RhPt (P4/mmm), neutral B interstitial, 32-atom cell | r²SCAN | electronic density of states near the Fermi level (within about 0.4 eV) 1.503 states/eV per atom
L10 FePt (P4/mmm), (101) facet, 4.4 Å thick layer | GGA-PBEsol | magnetic moment per atom 1.81 μB per atom
titanium chromium antimonide TiCrSb2, film, in (10-10) orientation,, ~14 Å thick, outermost Sb replaced by P | LDA | computed band gap 0.00 eV
trigonal Al2PSb (P3m1), (11-20) facet, 18.4 Å thick layer | LDA | computed band gap 0.66 eV
Ta2C (R-3m) | GGA-PBEsol | electronic density of states near the Fermi level (within about 0.2 eV) 0.609 states/eV per atom | average Fermi velocity 3.842 10⁵ m/s
ScAlAs2 (R-3m) | optB86b-vdW (remark: doubtful: it includes the strain energy of another functional's geometry) | formation energy -0.75 eV/atom
orthorhombic Li3PS2Se2 (Fmm2) | GGA-PBEsol (remark: doubtful) | effective mass of electrons 1.07 m0
Ga2AlAs2Sb (P3m1), Sn substituting for Al, 1 in 4 | PET-MAD-S 1.6 (machine-learned potential) | substitution energy 1.15 eV
pyrite-type SnO2 | GGA-PBEsol | formation energy -1.68 eV/atom; vs experiment: SnO2 (tetragonal, P42/mnm): formation enthalpy = -577.6 kJ/mol (298.15 K)
GaAlSbBi, film, in (11-20) orientation,, ≈9-Å-thick layer with the outermost Bi substituted by P, indices in the ordered crystal's lattice basis | PBE+D3(BJ) | conduction band minimum below the vacuum level 4.16 eV
BaNi2P2 (I4/mmm), (101) surface, 3.8 Å film | WC | electron work function 4.11 eV
trigonal scandium gallium aluminum nitride ScGaAl2N4 (P3m1), neutral Al-on-Ga antisite defect (Al_Ga), 32 atoms per supercell, pure elements as reference | LAK (remark: doubtful: it includes the strain energy of another functional's geometry) | E_f -1.84 eV
hexagonal Ni2PAs (P-6m2), (11-20) facet, 7.0 Å thick layer | PET-OMat-S (machine-learned potential) | surface energy γ 1.02 J m-2
GaAlP2 (Cm) | GGA-PBEsol | a-axis lattice constant 12.79 Å | cell parameter along the b axis 3.858 Å | length of lattice vector c 10.90 Å | ρ_calc 3.247 g/cm^3 | mean nearest-neighbor separation 2.359 Å | ∠(a, c) of the conventional cell 115.2 degrees
Pt2SeS3, nanosheet | GGA-PBEsol (remark: doubtful) | ionization energy 6.29 eV
MgCdZn2O4 (P3m1), (11-20) surface, 8.4 Å film | GGA-PBE | mean nearest-neighbor separation 1.973 Å | slab thickness d between the centres of the outermost atoms 7.342 Å | minimum distance between any two atoms 1.866 Å
WMo2S6 (Cm) | PBE+D3(BJ) | a-axis lattice constant 12.15 Å | cell parameter along the b axis 3.154 Å | length of lattice vector c 9.442 Å
VAlSb (P3112) | AM05 | electronic density of states near the Fermi level (within about 0.4 eV) 0.652 states/eV per atom | DOS spin polarization near E_F 3.16 % | largest on-site spin moment 0.143 μB
Al4PAs2Sb (P3m1), (11-20) surface, 6.1 Å film | GGA-PBE | surface energy γ 0.60 J m-2
GaAl6As7 (Cm), Pb substituting for Al (site 5 of 6), 1 in 18 | GGA-PBE | a-axis lattice constant 7.072 Å | cell parameter along the b axis 4.082 Å | length of lattice vector c 23.45 Å | average of the 4 shortest interatomic distances from the doping site 2.791 Å | ΔV_atom/V_atom 2.080 %
tetragonal lanthanum iridium phosphide LaIrP (I4_1md), (110) facet, 5.8 Å thick layer | optB88-vdW (remark: doubtful: it includes the strain energy of another functional's geometry) | surface energy γ 1.27 J m-2
cubic intermetallic VCr (Pm-3m) | BLYP | mean atomic volume 12.7 Å³ per atom
monoclinic AlBN2 (Cm) | HSE06@PBE | computed direct band gap 4.838 eV
monoclinic aluminum chloride AlCl3 (C2/m), nanosheet, number of layers: 3 | HSE06@PBE | ionization energy 8.77 eV